Simulation summary

Task: estimate the harmonic transition-state theory on optB88-vdW//rev-vdW-DF2 result for the surface reaction CH2CHCCH2(ads) + O(ads) → CH2CHCCH(ads) + OH(ads) on Rh(211) (remark: the same calculation in rev-vdW-DF2 missed its lab check on barriers).
Answer: log10 of the forward rate constant in s⁻¹ (200 °C, per site at unit coverages) 3.4, log10 of the forward rate constant in s⁻¹ (300 °C, per site at unit coverages) 5.0, log10 of the forward rate constant in s⁻¹ (400 °C, per site at unit coverages) 6.2 and log10 of the backward rate constant in s⁻¹ (300 °C, per site at unit coverages) 0.3

Task: estimate the B3LYP-D4/C-PCM result for the first intermediate in the aqueous cleavage of the Si-N bond of Si(NHSiH3)2(OH)-NHSiH3 (a cluster model of silicon nitride) by NH2OH (by its O) (3 further explicit waters, etchant at 1 mol/L, associative path; at this point: adduct).
Answer: Si-N distance (bond to the leaving group) 1.752 Å

Q: What does harmonic transition-state theory on optB88-vdW//rev-vdW-DF2 give for NH3* + Cl* → NH2* + HCl* on Si-terminated TaSi2(10-12) (remark: the same calculation in rev-vdW-DF2 missed its lab check on barriers)?
A: The log10 of the forward rate constant in s⁻¹ (200 °C, per site at unit coverages) is 1.7, the log10 of the forward rate constant in s⁻¹ (300 °C, per site at unit coverages) is 3.8, the log10 of the forward rate constant in s⁻¹ (400 °C, per site at unit coverages) is 5.2 and the log10 of the backward rate constant in s⁻¹ (300 °C, per site at unit coverages) is 7.9.

Task: estimate the r2SCAN+rVV10 result for one W atom on free-standing pristine monolayer 1H-MoS2 (remark: not checked against measurements; a trap on the path costs more to leave; assumes that the spin changes freely).
Answer: barrier to pass through the sheet from where it lands 1.58 eV

Q: What does r2SCAN on r2SCAN+rVV10 geometries give for Y in place of Hf at the 180° domain wall on (110) in polar orthorhombic (Pca21) Hf0.5Zr0.5O2 (with the tetragonal pattern reversed and the polar layers in register, cations ordered in planes that alternate along c, charge -1, defect at (0.5, 0.5, 0) of the non-polar parent's cell, one defect per 74 Å² of wall, wall moving with oxygen crossing the cation plane) (remark: not checked against measurements; depends on the cell's width)?
A: The barrier for the same area of wall without the defect is 0.262 eV.

Q: What does CCSD(T)//PBE0-D3(BJ) give for the gas-phase reaction BiH2(OSiMe3) → BiH + SiMe3(OH) (remark: not checked against measurements; the products need a change of spin)?
A: The activation enthalpy at 298 K (one step) is 154.2 kJ/mol.

Task: estimate the DFT-PBEsol result for polar orthorhombic ZrO2 (space group Pca2_1) with 3.12% of the cations replaced by Ge and 3.12% by Ti (stress-free, one quasi-random Zr30GeTiO64 cell).
Answer: mean static permittivity (at fixed strain) 28.8, static permittivity along the long axis a (at fixed strain) 23.2, static permittivity along b (at fixed strain) 31.8 and static permittivity along the polar axis c (at fixed strain) 31.4

Task: estimate the LC-ωPBE-D3(BJ)/SMD//B3LYP-D4 result for Si–H bond cleavage in Si(OH)F2-H by HF in aqueous solution (3 further explicit waters, etchant at 1 mol/L, associative path) (remark: this method missed its lab check).
Answer: Gibbs energy of the reactant complex relative to the separated reactants (25 °C) 19.9 kJ/mol, Gibbs energy of the first transition state relative to the separated reactants (Si-F forms and H transfer, 25 °C) 33.1 kJ/mol, Gibbs energy of the intermediate relative to the separated reactants (adduct, 25 °C) 16.1 kJ/mol, Gibbs energy of the second transition state relative to the separated reactants (Si-H breaks and 2 H transfers, 25 °C) 66.0 kJ/mol and Gibbs energy of the product complex relative to the separated reactants (25 °C) -63.3 kJ/mol

Task: estimate the RPBE on r2SCAN geometries result for Cu dissolved in orthorhombic nickel monosilicide (NiSi) [Pnma] (rich limits set by the pure elements or spontaneous vacancies, ignoring other compounds) (remark: the same calculation in r2SCAN missed its lab check).
Answer: equilibrium activation energy of diffusion by Ni vacancies, from its most stable site (Ni-rich) 5.34 eV, equilibrium activation energy of diffusion by Si vacancies, from its most stable site (Ni-rich) 1.79 eV, equilibrium activation energy of diffusion by Ni vacancies, from its most stable site (Si-rich) 3.11 eV and equilibrium activation energy of diffusion by Si vacancies, from its most stable site (Si-rich) 3.26 eV

Task: estimate the B2GP-PLYP-D3(BJ)//ωB97X-D3(BJ) result for gaseous Ru(PhEt)⁻ (quartet, anion of: (ethylbenzene)ruthenium) (remark: the doublet is spin-contaminated, so the true gap may differ much).
Answer: electronic energy of the doublet relative to the quartet 0.41 eV

Task: estimate the r2SCAN+rVV10 result for the reaction Si-O + HCl → Si-Cl + H-O of one molecule with one Si-O bond in a-Si2N2O (at one 1.63 Å bond picked as typical, with the attacked Si bonded to 2 O and 2 N, and the leaving O to 2 Si at an angle of 135° to the bond) (remark: this method missed its lab check on reaction energies; a learned potential made the glass; the molecule splits at another bond first).
Answer: reaction energy (from the free gas and the empty glass, negative if favourable) 1.48 eV

Q: What does r2SCAN+rVV10//rev-vdW-DF2 give for the elementary step SiH(CH3)3* + * → SiH(CH3)2* + CH3* on Ni(111) (remark: not checked against measurements)?
A: The reaction energy (each species adsorbed separately) is -1.22 eV.

Q: What does ωB97M-V/SMD//B3LYP-D4 give for the aqueous cleavage of the Si-Si bond of SiH2(OH)-SiH2PH2 (a cluster model of phosphorus-doped silicon) by HF2⁻ (3 further explicit waters, etchant at 1 mol/L, associative path) (remark: this method missed its lab check; the change with temperature is unreliable)?
A: The Gibbs energy barrier at 80 °C (largest rise from the reactants or any minimum reached first) is 77.5 kJ/mol and the log10 of the Eyring rate per bond in s⁻¹ (80 °C, 1 mol/L of etchant) is 1.4.

Task: estimate the ωB97M-V/SMD//B3LYP-D4 result for the breaking of the Al-N bond in a cluster model of AlN, Al(OH)2(H2O)-NHAl(OH)2(H2O), on reaction with NH3 in the aqueous phase (3 further explicit waters, etchant at 1 mol/L, a path on which the metal first binds the new group) (remark: this method missed its lab check; includes the metal's uptake of water; the metal may hold too few waters; forms with a further bridge, which can be much lower, were left out).
Answer: electronic energy of the reactant complex relative to the separated reactants -105.1 kJ/mol, electronic energy of the first transition state relative to the separated reactants (Al-N forms) -53.8 kJ/mol, electronic energy of the intermediate relative to the separated reactants (with the bond whole and a new group other than water on the metal) -96.9 kJ/mol, electronic energy of the second transition state relative to the separated reactants (Al-N breaks) -34.4 kJ/mol and electronic energy of the product complex relative to the separated reactants -111.6 kJ/mol

Task: estimate the ωB97M-V//r2SCAN+rVV10 with a CCSD(T) cluster correction result for the reaction N-Si(SiCl3)Cl2* + H → N-Si(SiCl3)Cl* + HCl (ligand's removal by a hydrogen atom; following N-H* + Si2Cl6 → N-Si(SiCl3)Cl2* + HCl; the grafted Si is bonded to one NH of the surface; SiCl3 = trichlorosilyl) on NH2/NH-terminated β-Si3N4(0001) (6.0 NH2 nm⁻², 6.0 NH nm⁻²) (1.50 nm² cell) (remark: not checked against measurements).
Answer: activation barrier (from the adsorbed state) 0.77 eV, transition-state energy (relative to the separated reactants) 0.80 eV, reverse barrier (from the adsorbed products) 0.78 eV and overall barrier (largest rise from any state to a later one, desorption included) 0.80 eV

Q: What does PBEsol ΔSCF on r2SCAN+rVV10 geometries give for a C atom (bonded to 3 H and Al, and to Ti of the surface; one of 2 alike) of intact adsorbed AlMe2(OiPr) on TiSi2(001) (Strukturbericht C54, clean surface) (coverage 0.64 per nm²) (remark: its lab check passed, but had no case like this; the thin slab distorts; the surface is metastable, as it has a lower form; a bond of the surface opens)?
A: The core-level C 1s binding energy (from the Fermi level, calibrated to one measured line) is 284.12 eV.

Q: What does r2SCAN+rVV10 give for Si(nPr)(OMe)3 adsorbed on amorphous SiO2 with 4.1 OH per nm² (coverage 0.69 per nm², intact) (remark: one small patch, and a learned potential made the glass; the surface is metastable, as it has a lower form)?
A: The deformation energy of the surface is 0.16 eV, the deformation energy of the adsorbate is 0.15 eV, the interaction energy of the deformed adsorbate and surface is -1.72 eV and the nonlocal dispersion term of the adsorption energy is -0.58 eV.

Task: estimate the DFT-r2SCAN result for a Ga atom (bonded to 4 O; 3.07 Å from the defect) at an O vacancy holding two H (charge +2; as one H on metal and a hydroxyl; the missing O was bonded to 3 Ga; nearest metals Ga at 1.8 Å, Ga at 1.9 Å, Ga at 2.4 Å, Ga at 3.1 Å and Ga at 3.5 Å) in amorphous Ga2O3 (remark: not checked against measurements; a learned potential made the glass; without the cell's charged background, about 0.2 eV higher per unit of positive charge; with the core hole its sign may differ).
Answer: initial-state Ga 1s binding-energy shift (relative to its element's mean in the defect-free film) 0.78 eV and initial-state Ga 1s binding-energy shift (relative to the same atom without the defect) 0.26 eV

Q: What does r2SCAN-D4/SMD//B3LYP-D4 give for the aqueous oxidation of the Si-C bond of Si(OH)3-CH3 (a cluster model of a low-k organosilicate) by peracetic acid (3 further explicit waters, etchant at 1 mol/L, multistep oxidation) (remark: this method missed its lab check)?
A: The Gibbs energy of the reactant complex relative to the separated reactants (25 °C) is 10.0 kJ/mol, the Gibbs energy of the first transition state relative to the separated reactants (Si-O forms, 25 °C) is 88.2 kJ/mol, the Gibbs energy of the intermediate relative to the separated reactants (adduct, 25 °C) is 76.3 kJ/mol, the Gibbs energy of the second transition state relative to the separated reactants (C-O forms, Si-C breaks, O-O breaks and H transfer, 25 °C) is 97.0 kJ/mol and the Gibbs energy of the product complex relative to the separated reactants (25 °C) is -318.2 kJ/mol.

Task: estimate the DD-r2SCAN result for an interstitial rhodium atom (Rh_i) in 4H-silicon carbide (net spin 1 μB at charge +2 and 2 μB at charge +1) (remark: the spin is unsure; the carrier changes its orbital on the way; from an extrapolated curve; such barriers missed their lab check, and real ones can be far lower).
Answer: classical capture barrier from the configuration-coordinate curves (hole capture at charge +1) 0.27 eV

Task: estimate the DFT-r2SCAN result for a Ga atom (bonded to 4 O; 2.98 Å from the defect) at an O vacancy holding one H (charge +1; as H on metal; the missing O was bonded to 1 In and 2 Zn; nearest metals Zn at 2.0 Å, In at 2.1 Å, Zn at 2.3 Å, Ga at 2.8 Å and Ga at 3.0 Å) in amorphous InGaZnO4 (remark: such values missed their lab check; a learned potential made the glass).
Answer: quadrupole coupling C_Q of ⁷¹Ga 14.9 MHz and field-gradient asymmetry η 0.21

Q: What does rev-vdW-DF2 give for the elementary step Si(CH3)3(OC(CH3)(CHC(CH3)(O)))* → Si(CH3)3* + acac* over Ir(111) (acac: acetylacetonate)?
A: The O-Si distance in the transition state (breaking bond) is 2.12 Å, the magnitude of the transition state's imaginary frequency (rigid slab) is 176 cm-1, the net Bader charge on the adsorbate in the transition state is -0.23 e and the zero-point correction to the forward barrier is -0.04 eV.

Q: What does DFT-PBEsol give for Y-doped polar orthorhombic Hf0.5Zr0.5O2 (Pca2₁) with Y on 6.25% of cation sites and charge-compensating vacancies on 1.56% of O sites ((001) film at -1% biaxial strain, one quasi-random Hf15Zr15Y2O63 cell, single domain, axis 1 the long one and 3 along the polarization as counted from fluorite) (remark: not checked against measurements)?
A: The elastic constant C44 is 82 GPa, the elastic constant C55 is 82 GPa and the elastic constant C66 is 120 GPa.

Task: estimate the CCSD(T)//ωB97X-D3(BJ) result for the gas-phase dissociative electron attachment e⁻ + ReMe3 → ReMe2 + CH3⁻ (remark: not checked against measurements).
Answer: thermochemical threshold energy at 0 K 2.49 eV

Task: estimate the DFT-r2SCAN result for tungsten diffusion by exchange with a vacancy in trigonal ditantalum nitride (Ta2N) [P-31m] (on Ta's site, paired with a vacancy of Ta) (remark: not checked against measurements).
Answer: solute-vacancy binding energy (positive if they attract) 0.24 eV

Q: What does CCSD(T)//ωB97X-D3(BJ) give for the gas-phase dissociative ionization e⁻ + Sb(OEt) → Sb + OEt⁺ (rearranged) + 2 e⁻ (remark: not checked against measurements)?
A: The thermochemical threshold energy at 0 K is 8.76 eV.

Q: What does HSE06 (partly with r2SCAN force constants) + T-matrix and Boltzmann transport give for hafnium incorporated on the magnesium sublattice (Hf_Mg) in B1 magnesia (charge +2, no free-carrier scattering) (remark: the same calculation in r2SCAN missed its lab check on dopants that give free carriers; the defect's scattering is probably a little low)?
A: The threshold defect concentration (lowering the lattice thermal conductivity at 300 K by 10%) is 1.6e+19 cm⁻³ and the threshold defect concentration (lowering the lattice thermal conductivity at 300 K by 50%) is 2.2e+20 cm⁻³.

Q: What does DFT-r2SCAN give for an O atom (bonded to 2 In and 1 Ga; 2.44 Å from the defect) at an O vacancy holding two H (charge 0; as two H on metals; the missing O was bonded to 2 In, 1 Ga and 1 Zn; nearest metals Ga at 2.0 Å, In at 2.4 Å, Zn at 2.4 Å, In at 2.5 Å and In at 3.2 Å) in amorphous mixed oxide of indium, gallium and zinc in the atomic proportions 4:1:1 (remark: not checked against measurements; a learned potential made the glass; with the core hole its sign may differ)?
A: The initial-state O 1s binding-energy shift (relative to its element's mean in the defect-free film) is 0.26 eV and the initial-state O 1s binding-energy shift (relative to the same atom without the defect) is 0.19 eV.

Q: What does r2SCAN on HSE06 geometries give for vanadium incorporated on the zinc sublattice in wurtzite zinc(II) oxide [P63mc] (charge +2, spin 1/2, about Cs symmetry, nucleus: Zn with 4 O at 1.93 to 2.11 Å, 3.27 Å from the atom with the most spin, mean of 2 alike) (remark: the isotropic part lacks core polarization)?
A: The isotropic ⁶⁷Zn hyperfine coupling a is 5.89 MHz and the axial ⁶⁷Zn hyperfine coupling b (A∥ = a + 2b) is 0.35 MHz.

Task: estimate the ωB97M-V/C-PCM//B3LYP-D4 with no outer waters and a literature proton hydration energy result for the aqueous equilibrium [SbF3(OH)]⁻ + H2O ⇌ [SbF3(OH)2]²⁻ + H⁺ (remark: the same calculation in ωB97M-V/SMD missed its lab check).
Answer: pKa at 25 °C 18.9

Q: What does PBEsol on r2SCAN geometries give for Ga replacing C at the coherent twin interface with (111) twin plane in cubic carbon (C) [Fd-3m] (charge 0, with its carrier, as in a heavily doped crystal) (remark: not checked against measurements)?
A: The segregation energy (on the site nearest the fault plane, negative if bound) is -0.360 eV.

Q: What does ωB97M-V//ωB97X-D3(BJ) give for the gas-phase dissociative ionization e⁻ + TeH(SMe) → Te(SMe) + H⁺ + 2 e⁻ (remark: not checked against measurements)?
A: The thermochemical threshold energy at 0 K is 15.98 eV.